Simulation summary

## CaMgPt2Al, (100) film, about 10 Å thick, with Ga for the outermost Al
r²SCAN results
workfunction: 3.70 eV